Calculated properties

1. amorphous InGaZnO4 of low density (5.24 g/cm³), Ga atom (with a share of the trapped electrons; neighbours O at 1.81 and 1.94 Å; H at 1.82 Å; nearest metal In at 2.61 Å; 1.72 Å from the defect) at an O vacancy holding one H (charge -1; as H on metal; the missing O was bonded to 2 Ga and 1 Zn; nearest metals Ga at 1.7 Å, Ga at 1.8 Å, Zn at 3.1 Å, Zn at 3.3 Å and In at 3.4 Å): HSE06 on r²SCAN geometries (remark: such values missed their lab check; a learned potential made the glass; metals trap two of the electrons, and in HSE06 such forms are almost never as stable as charge +1) ⁷¹Ga quadrupolar coupling constant C_Q -34.5 MHz, EFG tensor asymmetry 0.82